Relaxed structures from a DFT study of P substituting for Si at the coincidence interface of B20 CoSi(001) with N-terminated TiN(111)

They can include metastable forms and reference structures, such as a clean host or a free molecule. Learned potentials proposed many of the starting structures, and made any amorphous part.

A periodic cell (Co72N60PSi71Ti45), relaxed in r2SCAN with the first 54 atoms held:
249
Lattice="8.7644 0 0 -4.3822 13.1466 0 0.7467 -0.1852 22.2947" pbc="T T T"
Ti 0.09 1.75 17.892
Ti 5.977 6.956 17.897
Ti 0.124 12.297 17.925
Ti 6.015 1.684 18.019
Ti 1.597 4.384 18.033
Ti 4.493 4.379 17.973
Ti 3.064 6.923 18.027
Ti 3.074 1.722 18.06
Ti 7.395 4.309 18.058
Ti 0.034 7.047 18.051
Ti 1.582 9.596 18.06
Ti 4.477 9.56 18.067
Ti -1.312 9.662 18.142
Ti -2.784 12.291 18.069
Ti 3.059 12.15 18.187
N 5.948 5.239 18.941
N 3.077 0.031 19.008
N 5.958 -0.015 18.958
N 1.532 2.603 18.969
N 4.574 2.638 19.04
N 7.462 2.602 19.043
N 3.011 5.203 19.038
N 0.084 5.272 19.012
N 8.906 0.105 19.114
N 4.559 7.703 19.064
N -1.406 7.953 19.092
N 0.186 10.664 19.104
N 1.567 7.877 19.211
N 3.033 10.432 19.178
N -2.846 10.471 19.238
Co 2.188 0.262 20.638
Si 5.327 7.133 20.629
Co -2.133 9.058 20.647
Co 2.132 9.245 20.639
Co 6.234 0.248 20.744
Si 5.294 2.733 20.652
Si 1.304 2.799 20.677
Si 0.887 11.247 20.675
Si -0.209 4.94 20.756
Co 2.172 4.979 20.778
Co 6.237 5.01 20.767
Si 1.281 7.085 20.806
Si -3.098 11.272 20.809
Si 8.546 0.301 20.894
Co 7.627 2.656 21.034
Co 3.392 11.308 21.538
Si 4.17 0.264 21.617
Si -0.113 9.065 21.648
Si 4.188 4.735 21.657
Co -0.956 6.961 21.7
Si 4.215 9.076 21.666
Co 3.294 2.582 21.787
Co 3.347 6.999 21.851
Co -1.056 11.274 21.852
Co 0.273 1.769 0.304
Co 4.82 1.874 0.514
Si 5.754 4.079 0.543
Si 1.225 4.102 0.643
Co 0.409 6.203 0.636
Co 4.81 10.548 0.63
Co 0.45 10.611 0.64
Si 1.314 12.822 0.615
Si -3.145 12.872 0.64
Co 4.818 6.245 0.678
Si 5.69 8.433 0.677
Si 1.28 8.493 0.722
Si 7.013 1.872 1.292
Si 2.669 1.848 1.489
Si -1.698 6.204 1.46
Si 2.657 10.675 1.472
Co 3.533 12.783 1.534
Co -0.851 3.957 1.55
Co 3.578 3.999 1.55
Si 2.68 6.239 1.559
Co -0.83 8.383 1.58
Co 3.559 8.415 1.601
Si -1.695 10.618 1.577
Co -0.833 12.786 1.562
Co 1.327 0.552 2.803
Co 5.729 0.559 2.777
Si 0.455 2.659 2.825
Si 4.879 2.668 2.819
Co 1.335 4.904 2.813
Co 5.741 4.9 2.791
Co 1.343 9.334 2.848
Si 0.478 7.059 2.879
Si 4.878 7.058 2.876
Co 5.723 9.312 2.851
Si 0.482 11.473 2.882
Si 4.851 11.46 2.872
Si 3.486 0.491 3.689
Si 7.85 0.505 3.655
Co 2.604 2.711 3.707
Co 6.992 2.71 3.711
Si -0.895 4.862 3.668
Si 3.494 4.857 3.673
Co -1.759 7.112 3.734
Co 2.613 7.117 3.74
Si -0.891 9.259 3.718
Si 3.478 9.281 3.711
Co 2.619 11.514 3.736
Co -1.766 11.502 3.765
Co 0.422 1.804 4.989
Co 4.814 1.802 4.993
Si 1.293 4.049 5.026
Si 5.678 4.032 5.025
Co 0.428 6.2 5.009
Co 4.811 6.186 4.988
Co 0.417 10.606 5.026
Co 4.803 10.594 5.04
Si 5.694 8.448 5.068
Si 1.292 8.451 5.066
Si -3.096 12.814 5.061
Si 1.288 12.814 5.08
Si 2.675 1.84 5.861
Si 7.044 1.851 5.87
Co -0.85 4.002 5.897
Co 3.538 3.976 5.888
Si 2.671 6.248 5.857
Si -1.696 6.256 5.862
Co -0.834 8.408 5.949
Co 3.53 8.41 5.915
Si -1.696 10.635 5.931
Si 2.648 10.655 5.899
Co 3.518 12.756 5.941
Co -0.84 12.753 5.965
Co 5.754 4.897 7.139
Co 1.362 0.522 7.183
Co 5.728 0.53 7.211
Si 0.499 2.695 7.168
Co 1.362 4.929 7.162
Si 4.86 7.057 7.159
Co 5.774 9.291 7.221
Co 1.338 9.357 7.17
Si 4.852 2.636 7.27
Si 0.493 7.107 7.284
Si 4.858 11.456 7.257
Si 0.452 11.448 7.438
Si 3.479 4.822 8.021
Si 7.815 0.437 8.103
Si 3.511 0.493 8.129
Co 2.647 2.703 8.1
Co 7.002 2.762 8.116
Si -0.881 4.884 8.064
Co -1.774 7.087 8.074
Co 2.614 7.102 8.085
Si 3.393 9.22 8.068
Si -0.778 9.249 8.184
Co -1.748 11.436 8.214
Co 2.476 11.531 8.438
Co 0.395 1.85 9.183
Co 4.814 6.138 9.178
Co 4.757 10.501 9.246
Co 0.492 6.176 9.342
Si 1.343 4.069 9.389
Si 5.662 4.052 9.37
P 5.666 8.422 9.379
Si -3.145 12.858 9.419
Co 4.839 1.821 9.523
Co 0.331 10.471 10.007
Si 1.233 12.818 10.145
Si 7.12 1.85 10.226
Si 2.742 6.064 10.224
Co -1.108 8.126 10.242
Co 3.685 8.168 10.196
Si 1.26 8.182 10.303
Co -1.08 12.865 10.285
Si 2.34 1.877 10.354
Co 3.572 3.894 10.39
Co -0.672 4.053 10.383
Si 6.809 5.967 10.408
Si 2.758 10.312 10.36
Si -1.989 10.459 10.381
Co 3.638 12.862 10.399
N 7.381 2.649 11.798
N 4.496 2.691 11.839
N 3.027 5.257 11.817
N 1.641 2.465 11.924
N 0.05 5.173 11.943
N 1.607 13.019 11.923
N 8.919 -0.051 12.023
N 6.022 5.428 11.964
N 1.527 7.852 12.046
N 4.459 7.923 11.998
N -2.74 10.488 11.977
N 0.162 10.528 11.996
N 3.036 -0.006 12.077
N -1.353 7.886 12.088
N 2.988 10.516 12.065
Ti 4.518 0.972 12.848
Ti 0.152 3.477 12.881
Ti 7.444 0.842 12.955
Ti 3.043 3.51 12.975
Ti 5.937 3.559 12.977
Ti 1.513 6.091 13.007
Ti 4.523 6.207 12.973
Ti 3.052 8.738 13.007
Ti 5.952 8.749 13.047
Ti 0.084 8.822 12.973
Ti -1.293 11.438 13.007
Ti 4.526 11.408 12.987
Ti 1.581 0.828 13.104
Ti -1.314 6.17 13.13
Ti 1.556 11.381 13.144
N 5.96 1.757 14.213
N 1.568 4.34 14.245
N 4.493 4.405 14.229
N 0.103 1.73 14.277
N 3.074 1.749 14.272
N 7.431 4.351 14.26
N 0.134 6.995 14.338
N 3.013 6.997 14.29
N 5.948 7.026 14.316
N -1.337 9.642 14.345
N 4.493 9.636 14.328
N -2.805 12.227 14.329
N 0.123 12.259 14.337
N 3.058 12.256 14.305
N 1.567 9.619 14.363
Ti 7.421 2.644 15.438
Ti 3.054 -0.002 15.505
Ti 5.981 0.034 15.479
Ti 1.582 2.616 15.482
Ti 4.514 2.619 15.464
Ti 0.115 5.207 15.537
Ti 3.046 5.245 15.466
Ti 5.946 5.262 15.481
Ti -1.33 7.901 15.537
Ti 1.569 7.879 15.541
Ti 4.473 7.87 15.535
Ti 8.868 -0.058 15.558
Ti -2.802 10.498 15.567
Ti 0.108 10.491 15.568
Ti 3.054 10.496 15.584
N 1.594 0.86 16.73
N 4.507 0.905 16.708
N 7.423 0.866 16.692
N 0.11 3.497 16.688
N 3.034 3.49 16.699
N 5.971 3.491 16.674
N -1.323 6.125 16.709
N 1.562 6.123 16.736
N 4.478 6.101 16.709
N 1.609 11.387 16.747
N 3.031 8.727 16.799
N 0.108 8.78 16.798
N 5.965 8.773 16.762
N -1.358 11.389 16.765
N 4.499 11.366 16.817

A periodic cell (Co72N60PSi71Ti45), relaxed in r2SCAN with the first 54 atoms held:
249
Lattice="8.7644 0 0 -4.3822 13.1466 0 0.7467 -0.1852 22.2947" pbc="T T T"
Ti 0.09 1.75 17.892
Ti 5.977 6.956 17.897
Ti 0.124 12.297 17.925
Ti 6.015 1.684 18.019
Ti 1.597 4.384 18.033
Ti 4.493 4.379 17.973
Ti 3.064 6.923 18.027
Ti 3.074 1.722 18.06
Ti 7.395 4.309 18.058
Ti 0.034 7.047 18.051
Ti 1.582 9.596 18.06
Ti 4.477 9.56 18.067
Ti -1.312 9.662 18.142
Ti -2.784 12.291 18.069
Ti 3.059 12.15 18.187
N 5.948 5.239 18.941
N 3.077 0.031 19.008
N 5.958 -0.015 18.958
N 1.532 2.603 18.969
N 4.574 2.638 19.04
N 7.462 2.602 19.043
N 3.011 5.203 19.038
N 0.084 5.272 19.012
N 8.906 0.105 19.114
N 4.559 7.703 19.064
N -1.406 7.953 19.092
N 0.186 10.664 19.104
N 1.567 7.877 19.211
N 3.033 10.432 19.178
N -2.846 10.471 19.238
Co 2.188 0.262 20.638
Si 5.327 7.133 20.629
Co -2.133 9.058 20.647
Co 2.132 9.245 20.639
Co 6.234 0.248 20.744
Si 5.294 2.733 20.652
Si 1.304 2.799 20.677
Si 0.887 11.247 20.675
Si -0.209 4.94 20.756
Co 2.172 4.979 20.778
Co 6.237 5.01 20.767
Si 1.281 7.085 20.806
Si -3.098 11.272 20.809
Si 8.546 0.301 20.894
Co 7.627 2.656 21.034
Co 3.392 11.308 21.538
Si 4.17 0.264 21.617
Si -0.113 9.065 21.648
Si 4.188 4.735 21.657
Co -0.956 6.961 21.7
Si 4.215 9.076 21.666
Co 3.294 2.582 21.787
Co 3.347 6.999 21.851
Co -1.056 11.274 21.852
Co 0.274 1.768 0.303
Co 4.821 1.874 0.513
Si 5.755 4.08 0.542
Si 1.226 4.102 0.643
Co 0.411 6.204 0.636
Co 4.81 10.548 0.629
Co 0.451 10.61 0.64
Si 1.315 12.822 0.614
Si -3.144 12.872 0.639
Co 4.819 6.245 0.678
Si 5.69 8.432 0.677
Si 1.281 8.493 0.722
Si 7.015 1.872 1.29
Si 2.671 1.848 1.488
Co -0.85 3.958 1.549
Si -1.696 6.205 1.46
Si 2.658 10.674 1.472
Co 3.534 12.783 1.532
Co 3.579 4 1.55
Si 2.681 6.24 1.559
Co -0.829 8.383 1.58
Co 3.559 8.415 1.601
Si -1.694 10.617 1.576
Co -0.831 12.785 1.561
Co 1.328 0.552 2.801
Co 5.731 0.558 2.775
Si 0.457 2.659 2.823
Si 4.881 2.669 2.816
Co 1.338 4.904 2.812
Co 5.742 4.901 2.791
Co 1.345 9.332 2.85
Co 5.724 9.311 2.85
Si 0.481 7.06 2.88
Si 4.878 7.058 2.877
Si 0.483 11.47 2.881
Si 4.852 11.46 2.869
Si 3.487 0.491 3.685
Si 7.853 0.504 3.653
Co 2.606 2.71 3.706
Co 6.995 2.71 3.705
Si -0.892 4.862 3.665
Si 3.497 4.859 3.673
Co -1.757 7.111 3.733
Co 2.615 7.119 3.743
Si -0.89 9.259 3.719
Si 3.478 9.278 3.712
Co 2.62 11.511 3.735
Co -1.763 11.502 3.762
Co 0.434 1.8 4.991
Co 4.815 1.803 4.986
Si 1.297 4.05 5.024
Si 5.682 4.034 5.02
Co 0.433 6.201 5.008
Co 4.813 6.191 4.993
Co 0.42 10.603 5.029
Co 4.798 10.594 5.031
Si 5.691 8.447 5.063
Si 1.297 8.453 5.076
Si -3.09 12.813 5.063
Si 1.287 12.811 5.068
Si 2.676 1.835 5.861
Si 7.049 1.852 5.858
Co -0.844 3.998 5.891
Co 3.542 3.977 5.883
Si -1.693 6.252 5.856
Si 2.675 6.252 5.862
Co -0.832 8.409 5.95
Co 3.53 8.41 5.927
Si -1.69 10.641 5.928
Si 2.645 10.653 5.909
Co 3.521 12.758 5.93
Co -0.838 12.75 5.959
Co 5.758 4.894 7.136
Co 1.367 0.503 7.212
Co 5.728 0.529 7.183
Si 0.507 2.691 7.163
Co 1.369 4.927 7.16
Si 4.875 7.068 7.176
Co 5.775 9.31 7.191
Co 1.341 9.356 7.192
Si 4.846 11.446 7.237
Si 4.866 2.643 7.258
Si 0.5 7.106 7.279
Si 0.439 11.44 7.455
Si 3.483 4.82 8.013
Si 7.796 0.445 8.077
Si 3.554 0.509 8.099
Co 2.657 2.704 8.089
Co 7.017 2.754 8.108
Si -0.875 4.876 8.059
Co -1.75 7.061 8.057
Co 2.608 7.11 8.104
Si 3.419 9.212 8.102
Si -0.814 9.233 8.19
Co -1.766 11.455 8.25
Co 2.475 11.536 8.424
Co 0.422 1.83 9.176
Co 4.801 6.125 9.182
Co 4.754 10.547 9.247
Co 0.495 6.164 9.334
Si 5.68 4.047 9.367
Si 1.342 4.061 9.381
Si 5.63 8.373 9.371
P -3.105 12.908 9.396
Co 4.862 1.82 9.494
Co 0.322 10.474 10.003
Si 7.141 1.834 10.221
Si 2.729 6.04 10.229
Si 1.244 12.828 10.176
Co -1.072 8.112 10.257
Co 3.62 8.147 10.263
Si 1.241 8.19 10.275
Co 3.736 12.847 10.325
Co -1.11 12.92 10.255
Si 2.371 1.926 10.367
Co 3.598 3.894 10.392
Co -0.681 4.058 10.38
Si 6.789 5.988 10.396
Si -2.005 10.322 10.38
Si 2.765 10.342 10.361
N 7.38 2.64 11.795
N 3.027 5.249 11.823
N 1.633 2.464 11.928
N 4.49 2.69 11.856
N 0.052 5.169 11.944
N 8.902 -0.052 12.026
N 6.022 5.429 11.963
N 1.546 7.855 12.016
N 4.471 7.934 11.992
N -2.736 10.492 11.976
N 0.159 10.529 11.991
N 1.577 13.027 11.954
N 3.032 -0.006 12.066
N -1.348 7.886 12.091
N 2.985 10.52 12.07
Ti 4.504 0.969 12.877
Ti 0.147 3.478 12.885
Ti 7.439 0.84 12.959
Ti 3.04 3.513 12.975
Ti 5.933 3.561 12.97
Ti 1.515 6.09 13.008
Ti 4.523 6.207 12.978
Ti 3.054 8.74 13.016
Ti 0.094 8.821 12.968
Ti -1.293 11.437 13
Ti 4.525 11.412 12.973
Ti 1.575 0.825 13.099
Ti -1.311 6.169 13.122
Ti 5.954 8.748 13.062
Ti 1.555 11.386 13.139
N 5.957 1.759 14.217
N 1.566 4.339 14.247
N 4.493 4.404 14.229
N 0.1 1.728 14.278
N 3.066 1.749 14.277
N 7.429 4.35 14.259
N 0.137 6.996 14.333
N 3.015 6.998 14.287
N 5.949 7.026 14.315
N -1.333 9.643 14.343
N 4.494 9.639 14.329
N -2.806 12.227 14.327
N 0.118 12.258 14.341
N 3.055 12.255 14.309
N 1.566 9.619 14.363
Ti 7.417 2.642 15.439
Ti 3.05 -0.003 15.508
Ti 5.979 0.031 15.485
Ti 1.579 2.615 15.483
Ti 4.511 2.621 15.469
Ti 0.116 5.209 15.535
Ti 3.045 5.248 15.463
Ti 5.949 5.265 15.479
Ti -1.326 7.901 15.534
Ti 1.572 7.878 15.538
Ti 4.473 7.871 15.539
Ti 8.866 -0.057 15.558
Ti -2.802 10.5 15.565
Ti 0.108 10.491 15.566
Ti 3.056 10.495 15.584
N 1.593 0.861 16.73
N 4.506 0.906 16.709
N 7.423 0.866 16.693
N 0.108 3.498 16.687
N 3.032 3.492 16.7
N 5.97 3.493 16.675
N -1.322 6.125 16.709
N 1.562 6.123 16.735
N 4.478 6.101 16.708
N 1.61 11.387 16.747
N 3.032 8.727 16.799
N 0.109 8.78 16.796
N 5.966 8.773 16.761
N -1.357 11.388 16.764
N 4.499 11.365 16.817

A periodic cell (Co72N60PSi71Ti45), relaxed in r2SCAN with the first 54 atoms held:
249
Lattice="8.7644 0 0 -4.3822 13.1466 0 0.7467 -0.1852 22.2947" pbc="T T T"
Ti 0.09 1.75 17.892
Ti 5.977 6.956 17.897
Ti 0.124 12.297 17.925
Ti 6.015 1.684 18.019
Ti 1.597 4.384 18.033
Ti 4.493 4.379 17.973
Ti 3.064 6.923 18.027
Ti 3.074 1.722 18.06
Ti 7.395 4.309 18.058
Ti 0.034 7.047 18.051
Ti 1.582 9.596 18.06
Ti 4.477 9.56 18.067
Ti -1.312 9.662 18.142
Ti -2.784 12.291 18.069
Ti 3.059 12.15 18.187
N 5.948 5.239 18.941
N 3.077 0.031 19.008
N 5.958 -0.015 18.958
N 1.532 2.603 18.969
N 4.574 2.638 19.04
N 7.462 2.602 19.043
N 3.011 5.203 19.038
N 0.084 5.272 19.012
N 8.906 0.105 19.114
N 4.559 7.703 19.064
N -1.406 7.953 19.092
N 0.186 10.664 19.104
N 1.567 7.877 19.211
N 3.033 10.432 19.178
N -2.846 10.471 19.238
Co 2.188 0.262 20.638
Si 5.327 7.133 20.629
Co -2.133 9.058 20.647
Co 2.132 9.245 20.639
Co 6.234 0.248 20.744
Si 5.294 2.733 20.652
Si 1.304 2.799 20.677
Si 0.887 11.247 20.675
Si -0.209 4.94 20.756
Co 2.172 4.979 20.778
Co 6.237 5.01 20.767
Si 1.281 7.085 20.806
Si -3.098 11.272 20.809
Si 8.546 0.301 20.894
Co 7.627 2.656 21.034
Co 3.392 11.308 21.538
Si 4.17 0.264 21.617
Si -0.113 9.065 21.648
Si 4.188 4.735 21.657
Co -0.956 6.961 21.7
Si 4.215 9.076 21.666
Co 3.294 2.582 21.787
Co 3.347 6.999 21.851
Co -1.056 11.274 21.852
Co 0.272 1.77 0.305
Co 4.818 1.874 0.515
Si 5.752 4.08 0.544
Si 1.224 4.103 0.644
Co 0.409 6.204 0.638
Co 4.808 10.549 0.631
Co 0.449 10.611 0.642
Si 1.312 12.823 0.616
Si -3.146 12.872 0.641
Co 4.816 6.246 0.68
Si 5.688 8.433 0.678
Si 1.279 8.493 0.724
Si 7.011 1.872 1.293
Si 2.667 1.849 1.49
Si -1.699 6.206 1.462
Si 2.655 10.676 1.475
Co 3.53 12.784 1.535
Co -0.854 3.959 1.551
Co 3.575 4.001 1.552
Si 2.677 6.242 1.561
Co -0.831 8.385 1.582
Co 3.556 8.417 1.603
Si -1.696 10.619 1.578
Co -0.834 12.787 1.563
Co 1.323 0.554 2.804
Co 5.724 0.561 2.779
Si 0.452 2.661 2.825
Si 4.874 2.669 2.821
Co 1.332 4.906 2.816
Co 5.736 4.903 2.793
Si 0.476 7.061 2.885
Si 4.873 7.06 2.88
Co 1.34 9.335 2.852
Co 5.72 9.314 2.852
Si 0.479 11.473 2.886
Si 4.847 11.463 2.873
Si 3.482 0.494 3.691
Si 7.844 0.505 3.657
Co 2.6 2.714 3.709
Co 6.987 2.712 3.711
Si -0.898 4.864 3.669
Si 3.49 4.862 3.675
Co -1.761 7.113 3.736
Co 2.609 7.12 3.748
Si -0.893 9.262 3.721
Si 3.473 9.283 3.715
Co 2.613 11.516 3.742
Co -1.768 11.506 3.766
Co 0.416 1.804 4.987
Co 4.806 1.804 4.998
Si 5.671 4.034 5.022
Si 1.29 4.052 5.033
Co 0.431 6.199 5.019
Co 4.803 6.194 4.996
Co 0.417 10.607 5.034
Co 4.791 10.601 5.037
Si 1.292 8.457 5.08
Si 5.685 8.452 5.063
Si -3.1 12.817 5.064
Si 1.282 12.817 5.088
Si 2.669 1.846 5.865
Si 7.032 1.853 5.871
Co -0.858 4.004 5.892
Co 3.53 3.978 5.887
Si 2.661 6.249 5.87
Si -1.703 6.256 5.856
Co 3.525 8.412 5.927
Si -1.694 10.645 5.928
Si 2.642 10.658 5.914
Co 3.509 12.765 5.946
Co -0.835 8.409 5.953
Co -0.843 12.761 5.973
Co 5.74 4.897 7.134
Co 1.359 0.534 7.186
Co 5.714 0.541 7.22
Si 0.477 2.683 7.151
Co 1.357 4.91 7.197
Si 4.872 7.08 7.179
Co 5.769 9.314 7.189
Co 1.339 9.36 7.197
Si 4.833 2.638 7.284
Si 0.495 7.108 7.284
Si 4.857 11.467 7.252
Si 0.44 11.447 7.455
Si 3.498 4.842 7.993
Si -0.906 4.886 8.048
Si 7.81 0.45 8.109
Si 3.505 0.507 8.139
Co 2.617 2.733 8.129
Co 6.991 2.765 8.12
Co -1.756 7.064 8.059
Co 2.606 7.112 8.104
Si 3.419 9.217 8.096
Si -0.82 9.235 8.197
Co -1.756 11.441 8.221
Co 2.466 11.551 8.439
Co 0.392 1.873 9.185
Co 4.802 6.134 9.185
Co 4.743 10.549 9.249
Co 0.512 6.144 9.33
P 1.36 4.09 9.402
Si 5.647 4.056 9.376
Si 5.644 8.398 9.379
Si -3.155 12.862 9.42
Co 4.828 1.84 9.575
Co 0.321 10.468 10
Si 1.228 12.818 10.141
Si 7.117 1.862 10.231
Si 2.749 6.076 10.235
Co -1.07 8.108 10.262
Si 1.242 8.186 10.275
Co 3.629 8.163 10.258
Co -1.082 12.861 10.283
Si 2.339 1.844 10.362
Co 3.515 3.897 10.37
Co -0.621 4.061 10.352
Si 6.797 5.973 10.4
Si 2.756 10.333 10.362
Si -2.016 10.403 10.379
Co 3.629 12.875 10.401
N 4.499 2.685 11.812
N 7.385 2.658 11.797
N 3.026 5.254 11.813
N 1.637 2.452 11.916
N 0.054 5.175 11.946
N 1.612 13.014 11.918
N 8.92 -0.053 12.024
N 6.022 5.419 11.963
N 1.544 7.853 12.019
N 4.471 7.931 11.993
N -2.737 10.489 11.99
N 0.166 10.525 11.991
N 3.037 -0.012 12.074
N -1.35 7.885 12.091
N 2.992 10.518 12.069
Ti 4.522 0.965 12.837
Ti 0.155 3.474 12.878
Ti 7.447 0.839 12.955
Ti 3.047 3.501 12.967
Ti 5.939 3.56 12.974
Ti 1.515 6.087 13.004
Ti 4.523 6.203 12.973
Ti 3.055 8.737 13.014
Ti 0.094 8.817 12.968
Ti -1.288 11.431 13.003
Ti 4.531 11.406 12.988
Ti 1.582 0.824 13.107
Ti -1.311 6.167 13.12
Ti 5.955 8.747 13.059
Ti 1.56 11.374 13.143
N 5.961 1.755 14.209
N 1.571 4.336 14.239
N 4.494 4.402 14.223
N 0.105 1.729 14.276
N 3.076 1.749 14.266
N 7.432 4.35 14.258
N 0.138 6.994 14.333
N 3.017 6.996 14.287
N 5.949 7.023 14.315
N -1.331 9.641 14.346
N 4.496 9.636 14.331
N -2.803 12.224 14.331
N 0.125 12.258 14.335
N 3.059 12.256 14.306
N 1.569 9.618 14.361
Ti 7.421 2.643 15.437
Ti 3.056 -0.001 15.504
Ti 5.982 0.033 15.478
Ti 1.584 2.616 15.48
Ti 4.515 2.618 15.459
Ti 0.117 5.207 15.533
Ti 3.049 5.245 15.459
Ti 5.946 5.262 15.478
Ti -1.325 7.899 15.535
Ti 1.573 7.878 15.537
Ti 4.474 7.87 15.538
Ti 8.869 -0.056 15.559
Ti -2.799 10.499 15.568
Ti 0.11 10.491 15.567
Ti 3.057 10.495 15.585
N 1.595 0.861 16.729
N 4.508 0.906 16.707
N 7.424 0.866 16.691
N 0.111 3.497 16.685
N 3.035 3.49 16.696
N 5.972 3.491 16.673
N -1.321 6.124 16.708
N 1.563 6.122 16.733
N 4.479 6.1 16.708
N 1.611 11.387 16.747
N 3.032 8.726 16.799
N 0.11 8.779 16.797
N 5.966 8.772 16.762
N -1.355 11.388 16.765
N 4.5 11.365 16.817
